| Compound | System | Theory | Remark | e²qQ/h (⁹¹Zr) [MHz] |
|---|---|---|---|---|
| monoclinic ZrO2 | Vac(O)-F(O) associate, charge 0, spin 1/2, on the O site with 4 Zr at a mean 2.21 Å and the O site with 3 Zr at a mean 2.09 Å, about C1 symmetry, nucleus: Zr with 7 O at 2.04 to 2.29 Å, 5.81 Å from the atom with the most spin | DD-PBE0 on HSE06 geometries | not checked against measurements | -24.0 |